At the HSE12+SOC level, TaNb2Mo5 (I4/mmm) (-1.5% biaxial strain in the (001) plane, other dimensions held) shows a density of states within about 0.2 eV of the Fermi energy of 0.405 states/eV per atom, an energy difference ΔE with respect to the unstrained lattice of 14.37 meV per atom and a mean in-plane stress (negative in compression) of -9.921 GPa.
At the SevenNet-0+D3(BJ) (machine-learned potential) level, Li2H4O2BrI (Pmm2, orthorhombic) shows a lowest Γ-point phonon frequency excluding acoustic modes (imaginary reported as negative) of 51.37 1/cm.
According to MACE-MPA-0 (machine-learned potential), PtCu2Al (P4/mmm, tetragonal) has a bulk modulus B of 168 GPa.
At the DFT-LDA level, Fe3Rh (Pm-3m, cubic) (remark: not the ground state; doubtful) shows a lowest Γ-point phonon frequency excluding acoustic modes (imaginary reported as negative) of 105.3 1/cm.
At the HSE06 hybrid DFT level, Rb5Li3O4 (P-43m) shows an E_f of -0.83 eV per atom.
At the DFT (PBEsol) level, MgZnGeO4 (Imma, orthorhombic) shows a bulk modulus B of 164 GPa.
At the AM05 level, D022 vanadium trialuminide (I4/mmm, tetragonal) (+1% biaxial strain in the (110) plane, other dimensions held) shows a density of states within about 0.2 eV of the Fermi energy of 0.260 states/eV per atom, a ⟨vF⟩ of 1.990 10⁵ m/s, an energy difference ΔE with respect to the unstrained lattice of 2.945 meV per atom and a mean in-plane stress (negative in compression) of 3.297 GPa.
According to r2SCAN+D3(BJ), Hf2TiS6 (P-3m1, trigonal) (remark: without LO-TO splitting) has a top zone-centre optical mode of 356 1/cm.